DFT results

cubic AlFeMnW in No. 216 by r²SCAN -> shear modulus G 165 GPa, Young modulus 409 GPa, Poisson's ratio (μ) 0.24, calculated density 10.9 g/cm³, bulk modulus under hydrostatic loading 266 GPa, A^U 0.00
tetragonal AuPt₂Y in No. 123 by r²SCAN -> shear modulus G 53.7 GPa, Young modulus 145 GPa, Poisson's ratio (μ) 0.35, calculated density 15.8 g/cm³, bulk modulus under hydrostatic loading 165 GPa, A^U 0.32
Zr9Mo4Co in P63/mmc by r²SCAN -> shear modulus G 37.7 GPa, Young modulus 103 GPa, Poisson's ratio (μ) 0.37, calculated density 7.46 g/cm³, bulk modulus under hydrostatic loading 135 GPa, A^U 0.04
orthorhombic SnZn₂Zr₂ in No. 65 by r²SCAN -> shear modulus G 62.9 GPa, Young modulus 159 GPa, Poisson's ratio (μ) 0.27, calculated density 7.62 g/cm³, bulk modulus under hydrostatic loading 113 GPa, A^U 0.50